Simulation summary

Q: What does r2SCAN+U give for Ca<sub>3</sub>V<sub>10</sub>O<sub>25</sub> (space group No. 1)?
A: The energy offset ΔE to the next same-spin valence band is 0.05 eV and the energy offset to the valence-band maximum of the other spin channel is 2.21 eV.

Task: estimate the DFT (r2SCAN) result for BaSr<sub>4</sub>Ca<sub>2</sub> (space group No. 12).
Answer: 44 component of the elastic stiffness tensor in Voigt notation 4.1 GPa, 55 component of the elastic stiffness tensor in Voigt notation 9.5 GPa, 66 component of the elastic stiffness tensor in Voigt notation 12.1 GPa, 15 component of the elastic stiffness tensor in Voigt notation 3.9 GPa, 25 component of the elastic stiffness tensor in Voigt notation -1.3 GPa and 35 component of the elastic stiffness tensor in Voigt notation -3.3 GPa

Q: What does DFT (r2SCAN) give for Au<sub>5</sub>ZnIn (space group No. 63)?
A: The Au-5d N(E<sub>F</sub>) per eV per Au atom is 0.069, the Zn-3d N(E<sub>F</sub>) per eV per Zn atom is 0.005, the In-5s N(E<sub>F</sub>) per eV per In atom is 0.11 and the In-5p N(E<sub>F</sub>) per eV per In atom is 0.44.

Task: estimate the DFT (r2SCAN) result for ZrTi<sub>2</sub>CuN (space group No. 123).
Answer: 11 component of the elastic stiffness tensor in Voigt notation 323 GPa, 12 component of the elastic stiffness tensor in Voigt notation 118 GPa, 13 component of the elastic stiffness tensor in Voigt notation 68.9 GPa, 33 component of the elastic stiffness tensor in Voigt notation 352 GPa, 44 component of the elastic stiffness tensor in Voigt notation 71.1 GPa and 66 component of the elastic stiffness tensor in Voigt notation 61.5 GPa

Task: estimate the DFT (r2SCAN) result for Bi<sub>6</sub>IrO<sub>12</sub> (space group No. 148).
Answer: energy offset ΔE to the next same-spin valence band 0.00 eV

Q: What does DFT (r2SCAN) give for Ta5VRu6 (space group Immm)?
A: The tantalum 5d occupation number per atom is 3.8, the E<sub>F</sub>-referenced center of mass of the occupied Ta 5d partial DOS is -3.30 eV, the vanadium 3d occupation number per atom is 3.8, the E<sub>F</sub>-referenced center of mass of the occupied V 3d partial DOS is -1.70 eV, the ruthenium 4d occupation number per atom is 7.3 and the E<sub>F</sub>-referenced center of mass of the occupied Ru 4d partial DOS is -3.13 eV.

Q: What does r2SCAN+rVV10 give for CsTl<sub>3</sub>Br<sub>8</sub> (space group No. 164)?
A: The NN Tl–Br separation is 2.56 Å and the NN Cs–Br separation is 3.65 Å.

Q: What does DFT (r2SCAN) give for Sr<sub>2</sub>TaN<sub>3</sub> (space group No. 36)?
A: The r2SCAN band gap without spin-orbit coupling is 2.66 eV.

Q: What does DFT (r2SCAN) give for Mg<sub>2</sub>Pd<sub>3</sub>Cu (space group No. 123)?
A: The color coordinate L* is 82, the color coordinate a* is 2, the CIELAB b* is 4 and the chroma (C*<sub>ab</sub>) is 5.

Task: estimate the DFT (r2SCAN) result for Cu<sub>6</sub>Au<sub>12</sub>Ge (space group No. 148).
Answer: principal EFG component V<sub>zz</sub> at the Cu site 0.46 ×10²¹ V/m², Cu-site field-gradient asymmetry parameter 0.81, magnitude of the Cu quadrupole coupling constant 2.45 MHz, maximum copper nuclear quadrupole resonance (NQR) frequency 1.35 MHz, principal EFG component V<sub>zz</sub> at the Ge site -1.56 ×10²¹ V/m² and Ge-site field-gradient asymmetry parameter 0.00

Task: estimate the r2SCAN+rVV10 result for HfNbSe<sub>4</sub> (space group No. 12).
Answer: principal EFG component V<sub>zz</sub> at the Hf site -11.5 ×10²¹ V/m², Hf-site field-gradient asymmetry parameter 0.33, magnitude of the Hf quadrupole coupling constant 940 MHz, maximum hafnium nuclear quadrupole resonance (NQR) frequency 199 MHz, principal EFG component V<sub>zz</sub> at the Nb site -5.80 ×10²¹ V/m² and Nb-site field-gradient asymmetry parameter 0.36

Task: estimate the DFT (r2SCAN) result for Sc<sub>6</sub>InSn (space group No. 123).
Answer: reflectivity at 450 nm 40 %, reflectivity at 550 nm 48 %, reflectivity at 633 nm 53 % and reflectivity at 650 nm 53 %

Q: What does DFT (r2SCAN) give for V<sub>12</sub>CrGa<sub>3</sub> (space group No. 47)?
A: The ΔH<sub>f</sub> is -0.2 eV per atom.

Task: estimate the DFT (r2SCAN) result for CaNi<sub>2</sub>H<sub>6</sub> (space group No. 191).
Answer: N(E<sub>F</sub>) 0.20 per eV per atom

Task: estimate the DFT (r2SCAN) result for SrGa<sub>2</sub>Ge<sub>2</sub>O<sub>8</sub> (space group No. 14).
Answer: 11 component of the elastic stiffness tensor in Voigt notation 121 GPa, 12 component of the elastic stiffness tensor in Voigt notation 51.4 GPa, 13 component of the elastic stiffness tensor in Voigt notation 60.8 GPa, 22 component of the elastic stiffness tensor in Voigt notation 119 GPa, 23 component of the elastic stiffness tensor in Voigt notation 49.9 GPa and 33 component of the elastic stiffness tensor in Voigt notation 81.9 GPa

Q: What does r2SCAN shifted to the HSE06 gap give for KPaO2Se (space group P4mm)?
A: The static refractive index n(0) is 2.17, the electronic dielectric constant is 4.69, the RI at 589 nm is 2.27, the optical anisotropy Δn in the long-wavelength limit is 0.357, the optical anisotropy Δn (589 nm) is 0.467 and the Abbe number (ν<sub>d</sub>) is 13.